ωB97M-V/SMD//B3LYP-D4 predicts that the aqueous cleavage of the Ge-O bond of Ge(OH)3-OSiH3 (a cluster model of SiGe's oxide) by water (helped by NH3) (3 further explicit waters, etchant at 1 mol/L, associative path) (remark: this method missed its lab check) has a Gibbs free energy of the reactant complex relative to the separated reactants at 25 °C of 26.2 kJ mol⁻¹, a Gibbs free energy of the first transition state (Ge-O bond formation and H transfer) relative to the separated reactants at 25 °C of 30.4 kJ mol⁻¹, a free energy of the adduct intermediate relative to the isolated reactants at 25 °C of 8.2 kJ mol⁻¹, a ΔG of TS2 vs. separated reactants (Ge–O cleavage, 25 °C) of 41.4 kJ mol⁻¹ and a ΔG of the product complex vs. separated reactants (25 °C) of 22.1 kJ mol⁻¹.
ωB97M-V//ωB97X-D3(BJ) predicts that gaseous Y(OH)3 (name: trihydroxoyttrium) (remark: not checked against measurements) has a vertical ionization energy of 10.56 eV and an adiabatic ionization potential of 9.70 eV.
detailed balance with unit sticking on RPBE//rev-vdW-DF2 predicts that CH2CCHCCH(ads) on CoAl(110) with Al/Co termination (remark: the same calculation in rev-vdW-DF2 missed its lab check on binding energies) has a common logarithm of the desorption rate coefficient k_des in s⁻¹ at 200 °C of -11.8, a common logarithm of the desorption rate coefficient k_des in s⁻¹ at 300 °C of -6.3 and a common logarithm of the desorption rate coefficient k_des in s⁻¹ at 400 °C of -2.4.
CCSD(T)//ωB97X-D3(BJ) predicts that the gas-phase dissociative ionization e⁻ + PMe2(iPr) → PMe(iPr)⁺ + CH3 + 2 e⁻ (remark: not checked against measurements) has a 0 K thermochemical limit for the reaction of 10.55 eV.
Experiment gives Pt1 Si1 (Pnma) a work function of 5.4 eV (approximate mid-value of reported values). optB88-vdW//rev-vdW-DF2 predicts that Pt1 Si1 (101) (Pnma) (outer planes as cut: Si/Si/Si/Si at depths of 0.0/0.7/1.5/2.2 Å, axes: 5.7 × 3.6 × 6.0 Å) (remark: not checked against measurements) has a vacuum work function of 5.03 eV.
ωB97M-V//ωB97X-D3(BJ) gives dissociative electron attachment to gas-phase HfFCl2 yielding F⁻ and HfCl2 (remark: not checked against measurements) a 0 K thermochemical limit for the reaction of 3.31 eV.
scalar-relativistic PBE0 predicts that the Zn + Hf system (two neutral atoms in free space) (lowest electronic state found, relative to the separate atoms) (remark: not checked against measurements; lacks spin-orbit coupling, which matters here) has a V(r = 1.6 Å) of 12.51 eV, a V(r = 1.8 Å) of 5.865 eV, a V(r = 2 Å) of 2.492 eV, a V(r = 2.2 Å) of 0.812 eV, a V(r = 2.4 Å) of 0.041 eV and a V(r = 2.6 Å) of -0.263 eV.
HSE predicts that a P-for-N substitution paired with interstitial N in hexagonal GaN (in its lowest form at each charge) (remark: not checked against measurements) has a lowest eigenvalue of the elastic dipole tensor in charge state 0 (positive for lattice expansion) of 22.3 eV, a second-largest principal component of the elastic dipole tensor for charge state 0 (positive if the defect expands the lattice) of 25.8 eV and a P_1 in the 0 charge state (elastic dipole principal values ordered P_1 ≥ P_2 ≥ P_3, positive for dilatation of the crystal) of 33.0 eV.
PBE0-D3(BJ)//ωB97X-D3(BJ) gives gaseous triaz (name: the neutral radical of the 1,3-diisopropyltriazenido ligand) (remark: not checked against measurements) a vertical ionization energy of 8.15 eV, an EA_v of 1.12 eV and a VDE of the anion of 2.19 eV.
r²SCAN with a full core hole gives an O atom (neighbours Ga at 1.80 Å (which has 4 O), Zn at 1.91 Å (4 O), In at 2.18 Å (5 O)) in amorphous InGaZnO4 (defect-free, quenched sample 1, 1 eV broadening, energy scale calibrated to ZnO's measured peak) (remark: such values missed their lab check; a learned potential made the glass) a leading-edge position of the O K-edge XAS at σ_abs = 0.25 Mb of 531.99 eV, a centroid energy of the O K-edge absorption spectrum between 528 and 548 eV of 538.65 eV, an O K-edge NEXAFS peak position (1st of 3) of 535.2 eV, a position of the 2nd of 3 oxygen K-edge absorption peaks of 537.2 eV and a photon energy at the 3rd of 3 O K-edge absorption maxima of 545.9 eV.
transition-state theory on optB88-vdW//r²SCAN+rVV10 gives MoCl5 adsorbed on a full inhibitor layer of (dimethylamino)trimethylsilane (bound by SiMe3(NMe2) + H* → SiC3H9* + C2H7N; 3.4 per nm²) on amorphous TiO2 with 4.1 OH/nm² (1.46 nm² cell, gas at 10 Pa) (remark: not checked against measurements; one patch of a glass that a learned potential made; with estimated vibrations) a log10 of the fractional coverage of physisorbed or chemisorbed intact molecules in equilibrium with the gas at 400 °C, not counting reactions of -8.2.
r²SCAN+rVV10 predicts that wz-ZnO with Hf and compensating vacancies on 2.08% and 2.08% of the cation lattice sites, respectively (stress-free, one quasi-random Zn46HfO48 cell, single domain) has a clamped-ion piezoelectric constant e33 of -0.63 C/m², an internal-strain term of e33 of 2.21 C/m² and a clamped-ion elastic stiffness C33 of 307 GPa.